Q: What does r2SCAN give for the Ti-Ni compound Ti3Ni7 (P-1)?
A: The ρλ product along the least favorable axis is 25.4 ×10⁻¹⁶ Ω m².

Q: What does r2SCAN give for Sr3LaIr8 (R3m)?
A: The ρλ product along the least favorable axis is 19.8 ×10⁻¹⁶ Ω m² and the spin polarisation of the current is 23 %.

Q: What does r2SCAN give for the V-Ir-Zn compound VIr2Zn2 (Cmmm)?
A: The ρλ product along the least favorable axis is 13.3 ×10⁻¹⁶ Ω m².

Q: What does r2SCAN give for the Ag-Zn-Ga compound Ag5ZnGa2 (Pbam)?
A: The ρλ product along the least favorable axis is 10.1 ×10⁻¹⁶ Ω m².